First-principles data

B20 NiSi (space group P213), neutral Si vacancy, 32-atom cell, Ni-rich by SevenNet-0 (machine-learned potential) => defect formation enthalpy ΔHf -1.30 eV
Cd1 Hg2 Te6 Zn3 (space group P3m1), neutral Cd on the Hg site (CdHg) (site 2 of 2), 36-atom cell, μi = μi(pure element) by r²SCAN (remark: doubtful: it includes the strain energy of another functional's geometry) => defect formation enthalpy ΔHf -0.74 eV
ilmenite-type manganese metastannate, neutral Mn interstitial (Mn_i), 40-atom cell, μi = μi(pure element) by AM05 (remark: doubtful: it includes the strain energy of another functional's geometry) => defect formation enthalpy ΔHf 2.64 eV
α-tellurium dioxide, neutral H interstitial (H_i), 24-atom simulation cell, O-rich chemical potentials by WC (remark: doubtful: it includes the strain energy of another functional's geometry) => defect formation enthalpy ΔHf 0.95 eV
C15 ZrV2, neutral vanadium on the Zr site, 24-atom simulation cell, V-rich chemical potentials by GGA-PBEsol => defect formation enthalpy ΔHf 0.61 eV
Hf3ZrC4 (space group Cmmm), neutral Zr vacancy, 32-atom cell, from the pure elements by MACE-MPA-0 (machine-learned potential) => defect formation enthalpy ΔHf 7.77 eV
Al1 As4 Ga4 P1 (space group Cm), neutral Al on the Ga site (AlGa) (site 2 of 4), 30-atom cell, μi = μi(pure element) by PET-OMat-S (machine-learned potential) => defect formation enthalpy ΔHf -0.33 eV
As1 Be1 K4 P1 (space group R3m), neutral As vacancy (VAs), 28-atom cell, μi = μi(pure element) by GGA-PBE => defect formation enthalpy ΔHf 3.41 eV
Cl1 Cu2 N2 Sc1 (space group P-6m2), neutral Cl on the N site (ClN), 24-atom cell, μi = μi(pure element) by GGA-PBEsol => defect formation enthalpy ΔHf -1.87 eV
Ag4 Ge2 Zr3 (space group P31m), neutral Ge vacancy (VGe), 27-atom cell, μi = μi(pure element) by GGA-PBE => defect formation enthalpy ΔHf 2.68 eV
Mg2SiO4 (space group Fd-3m), neutral Si vacancy, 56-atom cell, from the pure elements by GGA-PBEsol (remark: doubtful: it includes the strain energy of another functional's geometry) => defect formation enthalpy ΔHf 16.25 eV
As4 Ga1 In3 (space group P-43m), neutral In on the As site (InAs), 32-atom cell, μi = μi(pure element) by GGA-PBE => defect formation enthalpy ΔHf 2.12 eV
Mo2 N3 Ta1 (space group Pmm2), neutral N vacancy (VN) (site 3 of 4), 24-atom cell, μi = μi(pure element) by GGA-PBE => defect formation enthalpy ΔHf 1.34 eV
graphite (carbon) (space group P63/mmc), neutral C vacancy (VC) (site 2 of 2), 48-atom cell, μi = μi(pure element) by rVV10 (remark: doubtful) => defect formation enthalpy ΔHf 7.86 eV
In4 S2 Se1 Te1 (space group P3m1), neutral Te vacancy (VTe), -1.5% biaxial epitaxial strain on (0001) (ordered-phase indexing), 32-atom simulation cell, elemental phases as reference by PBE+D4 (remark: doubtful: it includes the strain energy of another functional's geometry) => defect formation enthalpy ΔHf 1.03 eV
FeSi-type ruthenium monosilicide, neutral F interstitial (F_i), 32-atom simulation cell, Si-rich chemical potentials by SevenNet-l3i5 (machine-learned potential) => defect formation enthalpy ΔHf 1.03 eV
Ge15 Si1 (space group P3m1), neutral Ge vacancy (VGe) (site 10 of 15), 48-atom simulation cell, Si-rich chemical potentials by GGA-PBE => defect formation enthalpy ΔHf 2.24 eV
Ge4 Se1 Sn1 Te4 (space group Cm), neutral Se on the Ge site (SeGe) (site 3 of 4), 30-atom cell, μi = μi(pure element) by rVV10 (remark: doubtful) => defect formation enthalpy ΔHf 1.17 eV
stishovite (silica) (space group P42/mnm), neutral Si vacancy (VSi), 24-atom simulation cell, Si-rich chemical potentials by GGA-PBE (remark: doubtful: it includes the strain energy of another functional's geometry) => defect formation enthalpy ΔHf 13.63 eV
Ge2 Si5 (space group Cm), neutral Ge vacancy (VGe) (site 3 of 4), 42-atom simulation cell, Ge-rich chemical potentials by LDA (remark: doubtful: it includes the strain energy of another functional's geometry) => defect formation enthalpy ΔHf 3.85 eV
Hf4 N5 Zr1 (space group C2/m), neutral H interstitial (H_i), 30-atom cell, μi = μi(pure element) by LAK (remark: doubtful: it includes the strain energy of another functional's geometry) => defect formation enthalpy ΔHf 1.29 eV
Hf1 Nb1 O8 Ti2 (space group Cmm2), neutral O vacancy (VO) (site 1 of 4), 24-atom cell, μi = μi(pure element) by vdW-DF-C09 (remark: doubtful: it includes the strain energy of another functional's geometry) => defect formation enthalpy ΔHf 6.89 eV
Li4Nb3Mn3Te2O16 (space group Cm), neutral Li vacancy (site 1 of 4), 28-atom cell, from the pure elements by r2SCAN+rVV10 (remark: not the ground state; doubtful: it includes the strain energy of another functional's geometry) => defect formation enthalpy ΔHf 2.39 eV
Al10 Mo1 W1 (space group P312), neutral Al vacancy (VAl) (site 5 of 5), 36-atom cell, μi = μi(pure element) by LDA (remark: doubtful: it includes the strain energy of another functional's geometry) => defect formation enthalpy ΔHf 2.21 eV